Computed values

At the r2SCAN meta-GGA level, Sr2Mg4InGe3 [P-4m2] shows a wavelength at the reflectance minimum of 630 nm and a reflectivity at the dip of 39 %. At the r2SCAN+rVV10 level, TiSbTe4 [C2/m] shows a wavelength at the reflectance minimum of 610 nm and a reflectivity at the dip of 40 %. At the r2SCAN meta-GGA level, AlTa4Se8 [F-43m] shows a wavelength at the reflectance minimum of 450 nm and a reflectivity at the dip of 28 %. At the r2SCAN meta-GGA level, EuPtGe3 [I4mm] shows a wavelength at the reflectance minimum of 500 nm and a reflectivity at the dip of 49 %. According to r2SCAN meta-GGA, CuMn5S8 [F-43m] has a wavelength at the reflectance minimum of 550 nm and a reflectivity at the dip of 29 %. According to r2SCAN meta-GGA, Mg5Cu6Zn [Immm] has a wavelength at the reflectance minimum of 640 nm and a reflectivity at the dip of 65 %. According to r2SCAN meta-GGA, Y3Ir2Au [P4/mmm] has a wavelength at the reflectance minimum of 450 nm and a reflectivity at the dip of 32 %. According to r2SCAN meta-GGA, ZrRhPdZn [I-4m2] has a wavelength at the reflectance minimum of 420 nm and a reflectivity at the dip of 47 %. At the r2SCAN+rVV10 level, La4AsSeS2 [P2/m] shows a wavelength at the reflectance minimum of 620 nm and a reflectivity at the dip of 8 %. According to r2SCAN meta-GGA, AuHfN [Pmmn] has a wavelength at the reflectance minimum of 420 nm and a reflectivity at the dip of 31 %. At the r2SCAN+rVV10 level, Ga2GeBi [I-42d] shows a wavelength at the reflectance minimum of 520 nm and a reflectivity at the dip of 31 %. At the r2SCAN meta-GGA level, CaIr3Sn7 [R-3c] shows a wavelength at the reflectance minimum of 560 nm and a reflectivity at the dip of 49 %. According to r2SCAN meta-GGA, Ti5Fe4Cu [P4/mmm] has a wavelength at the reflectance minimum of 510 nm and a reflectivity at the dip of 50 %. According to r2SCAN meta-GGA, Sc2NiIr [Fm-3m] has a wavelength at the reflectance minimum of 520 nm and a reflectivity at the dip of 30 %. According to r2SCAN+rVV10, TaWTe4 [Pmn21] has a wavelength at the reflectance minimum of 550 nm and a reflectivity at the dip of 34 %. According to r2SCAN+rVV10, TlOsOBr4 [C2/m] has a wavelength at the reflectance minimum of 400 nm and a reflectivity at the dip of 16 %. According to r2SCAN meta-GGA, Zr2Rh4Pt2B [I4/mmm] has a wavelength at the reflectance minimum of 560 nm and a reflectivity at the dip of 50 %. At the r2SCAN meta-GGA level, Sc3Hf2NbN6 [C2/m] shows a wavelength at the reflectance minimum of 390 nm and a reflectivity at the dip of 11 %. At the r2SCAN meta-GGA level, Pd3Bi2S2 [I2_13] shows a wavelength at the reflectance minimum of 500 nm and a reflectivity at the dip of 47 %. According to r2SCAN+rVV10, CaLa4Bi5 [Immm] has a wavelength at the reflectance minimum of 560 nm and a reflectivity at the dip of 31 %. At the r2SCAN meta-GGA level, MgHfIn [P6_3/mmc] shows a wavelength at the reflectance minimum of 660 nm and a reflectivity at the dip of 49 %. At the r2SCAN+rVV10 level, TiNbTe4 [P2/m] shows a wavelength at the reflectance minimum of 620 nm and a reflectivity at the dip of 30 %. According to r2SCAN meta-GGA, La3Mg3Pd2Au [P-62m] has a wavelength at the reflectance minimum of 400 nm and a reflectivity at the dip of 43 %. At the r2SCAN meta-GGA level, DyCd2 [P6/mmm] shows a wavelength at the reflectance minimum of 500 nm and a reflectivity at the dip of 42 %.